Calculated properties

Within r2SCAN meta-GGA, In2CuPd4La (R-3m) is found to have a number of electrons in occupied 3d states per Cu atom of 9.8, a centre of gravity of the occupied Cu 3d states with respect to the Fermi energy of -2.40 eV, a number of electrons in occupied 5s states per In atom of 1.2, a centre of gravity of the occupied In 5s states with respect to the Fermi energy of -6.15 eV, a number of electrons in occupied 5p states per In atom of 2.1 and a centre of gravity of the occupied In 5p states with respect to the Fermi energy of -3.06 eV. Within r²SCAN+rVV10, C13H15NO5 (P-1) is found to have a number of electrons in occupied 2p states per C atom of 2.6, a mean energy of the filled carbon 2p states measured from the valence band edge of -5.53 eV, a number of electrons in occupied 1s states per H atom of 0.7, a mean energy of the filled hydrogen 1s states measured from the valence band edge of -5.58 eV, a number of electrons in occupied 2p states per O atom of 4.2 and a mean energy of the filled oxygen 2p states measured from the valence band edge of -4.46 eV. Al3V12C8 (P63/mcm) was studied in r2SCAN meta-GGA, where its number of electrons in occupied 3d states per V atom equals 3.9, its centre of gravity of the occupied V 3d states with respect to the Fermi energy equals -2.98 eV, its number of electrons in occupied 3p states per Al atom equals 2.3, its centre of gravity of the occupied Al 3p states with respect to the Fermi energy equals -3.47 eV, its number of electrons in occupied 2p states per C atom equals 3.3 and its centre of gravity of the occupied C 2p states with respect to the Fermi energy equals -4.67 eV. Sr2MnGe2OS6 (P-421m) was studied in r2SCAN meta-GGA, where its number of electrons in occupied 2p states per O atom equals 5.0, its mean energy of the filled oxygen 2p states measured from the valence band edge equals -4.16 eV, its number of electrons in occupied 3p states per S atom equals 4.9 and its mean energy of the filled sulfur 3p states measured from the valence band edge equals -2.01 eV. GaCaSbO5 (C2/c) was studied in r2SCAN meta-GGA, where its number of electrons in occupied 5p states per Sb atom equals 1.1, its mean energy of the filled antimony 5p states measured from the valence band edge equals -4.45 eV, its number of electrons in occupied 2p states per O atom equals 5.1 and its mean energy of the filled oxygen 2p states measured from the valence band edge equals -2.05 eV. Within r2SCAN meta-GGA, CrTi4Ge3 (I4/mcm) is found to have a number of electrons in occupied 4p states per Ge atom of 3.2 and a centre of gravity of the occupied Ge 4p states with respect to the Fermi energy of -3.34 eV. Within r2SCAN meta-GGA, Ga2NiY8 (C2/m) is found to have a number of electrons in occupied 4p states per Ga atom of 2.6 and a centre of gravity of the occupied Ga 4p states with respect to the Fermi energy of -1.74 eV. InNb4B2P (P-6m2) was studied in r2SCAN meta-GGA, where its number of electrons in occupied 4d states per Nb atom equals 4.1, its centre of gravity of the occupied Nb 4d states with respect to the Fermi energy equals -2.72 eV, its number of electrons in occupied 5s states per In atom equals 1.1, its centre of gravity of the occupied In 5s states with respect to the Fermi energy equals -5.37 eV, its number of electrons in occupied 5p states per In atom equals 2.1 and its centre of gravity of the occupied In 5p states with respect to the Fermi energy equals -2.59 eV. Within r2SCAN meta-GGA, Sn3Ga13 (Amm2) is found to have a number of electrons in occupied 5p states per Sn atom of 2.2 and a centre of gravity of the occupied Sn 5p states with respect to the Fermi energy of -3.29 eV. thorium nitride fluoride (R-3m) was studied in r2SCAN meta-GGA, where its number of electrons in occupied 2p states per F atom equals 5.5 and its mean energy of the filled fluorine 2p states measured from the valence band edge equals -6.09 eV. Within r²SCAN+rVV10, C32H16I2N8Sn (P-1) is found to have a number of electrons in occupied 5s states per Sn atom of 0.9, a mean energy of the filled tin 5s states measured from the valence band edge of -9.27 eV, a number of electrons in occupied 5p states per Sn atom of 1.6, a mean energy of the filled tin 5p states measured from the valence band edge of -5.87 eV, a number of electrons in occupied 2p states per C atom of 2.7 and a mean energy of the filled carbon 2p states measured from the valence band edge of -5.44 eV. Within r2SCAN meta-GGA, GaNi3Y3 (Cmcm) is found to have a number of electrons in occupied 4d states per Y atom of 2.1, a centre of gravity of the occupied Y 4d states with respect to the Fermi energy of -2.07 eV, a number of electrons in occupied 3d states per Ni atom of 8.9, a centre of gravity of the occupied Ni 3d states with respect to the Fermi energy of -1.96 eV, a number of electrons in occupied 4s states per Ga atom of 1.2 and a centre of gravity of the occupied Ga 4s states with respect to the Fermi energy of -6.96 eV. In9Au2Ca3 (Immm) was studied in r2SCAN meta-GGA, where its number of electrons in occupied 5d states per Au atom equals 9.7, its centre of gravity of the occupied Au 5d states with respect to the Fermi energy equals -4.95 eV, its number of electrons in occupied 5s states per In atom equals 1.2, its centre of gravity of the occupied In 5s states with respect to the Fermi energy equals -5.91 eV, its number of electrons in occupied 5p states per In atom equals 2.4 and its centre of gravity of the occupied In 5p states with respect to the Fermi energy equals -3.11 eV. Within r2SCAN meta-GGA, SnCuYS3 (Cmcm) is found to have a number of electrons in occupied 3p states per S atom of 4.8 and a mean energy of the filled sulfur 3p states measured from the valence band edge of -3.15 eV. Within r²SCAN+rVV10, Hg2Rb3Cl5F2 (I4/mmm) is found to have a number of electrons in occupied 2p states per F atom of 5.8 and a mean energy of the filled fluorine 2p states measured from the valence band edge of -2.29 eV. HfMnNi6 (P63/mmc) was studied in r2SCAN meta-GGA, where its number of electrons in occupied 5d states per Hf atom equals 3.4, its centre of gravity of the occupied Hf 5d states with respect to the Fermi energy equals -3.19 eV, its number of electrons in occupied 3d states per Mn atom equals 5.6, its centre of gravity of the occupied Mn 3d states with respect to the Fermi energy equals -2.77 eV, its number of electrons in occupied 3d states per Ni atom equals 8.8 and its centre of gravity of the occupied Ni 3d states with respect to the Fermi energy equals -2.05 eV. Within r2SCAN meta-GGA, Mg2AgZn (Pmmm) is found to have a number of electrons in occupied 4d states per Ag atom of 9.9, a centre of gravity of the occupied Ag 4d states with respect to the Fermi energy of -5.52 eV, a number of electrons in occupied 3d states per Zn atom of 10 and a centre of gravity of the occupied Zn 3d states with respect to the Fermi energy of -7.72 eV. PdLa5Se4 (I4/mmm) was studied in r²SCAN+rVV10, where its number of electrons in occupied 4p states per Se atom equals 4.4 and its centre of gravity of the occupied Se 4p states with respect to the Fermi energy equals -4.37 eV. Within r²SCAN+U, VFeF6 (R-3) is found to have a number of electrons in occupied 3d states per Fe atom of 5.5, a mean energy of the filled iron 3d states measured from the valence band edge of -7.27 eV, a number of electrons in occupied 3d states per V atom of 2.9, a mean energy of the filled vanadium 3d states measured from the valence band edge of -2.36 eV, a number of electrons in occupied 2p states per F atom of 5.6 and a mean energy of the filled fluorine 2p states measured from the valence band edge of -4.72 eV. Bi2GaSr (P4/nmm) was studied in r²SCAN+rVV10, where its number of electrons in occupied 4s states per Ga atom equals 1.4, its centre of gravity of the occupied Ga 4s states with respect to the Fermi energy equals -5.83 eV, its number of electrons in occupied 4p states per Ga atom equals 1.9, its number of electrons in occupied 6s states per Bi atom equals 1.8, its centre of gravity of the occupied Bi 6s states with respect to the Fermi energy equals -10.87 eV and its number of electrons in occupied 6p states per Bi atom equals 3.6. MgSb3 (Pmm2) was studied in r²SCAN+rVV10, where its number of electrons in occupied 5s states per Sb atom equals 1.8, its centre of gravity of the occupied Sb 5s states with respect to the Fermi energy equals -9.12 eV, its number of electrons in occupied 5p states per Sb atom equals 3.6 and its centre of gravity of the occupied Sb 5p states with respect to the Fermi energy equals -2.73 eV. NbSnSe2 (P63/mmc) was studied in r2SCAN meta-GGA, where its number of electrons in occupied 4p states per Se atom equals 4.3 and its centre of gravity of the occupied Se 4p states with respect to the Fermi energy equals -3.54 eV. Within r²SCAN+rVV10, C18H9BF10N2 (P-1) is found to have a number of electrons in occupied 2p states per C atom of 2.5, a mean energy of the filled carbon 2p states measured from the valence band edge of -5.69 eV, a number of electrons in occupied 1s states per H atom of 0.6, a mean energy of the filled hydrogen 1s states measured from the valence band edge of -5.79 eV, a number of electrons in occupied 2p states per B atom of 2.1 and a mean energy of the filled boron 2p states measured from the valence band edge of -3.60 eV. La2RhCu3Sn4 (P-4m2) was studied in r2SCAN meta-GGA, where its number of electrons in occupied 5d states per La atom equals 2.2, its centre of gravity of the occupied La 5d states with respect to the Fermi energy equals -2.29 eV, its number of electrons in occupied 4f states per La atom equals 0.2, its centre of gravity of the occupied La 4f states with respect to the Fermi energy equals -1.65 eV, its number of electrons in occupied 4d states per Rh atom equals 8.5 and its centre of gravity of the occupied Rh 4d states with respect to the Fermi energy equals -2.20 eV.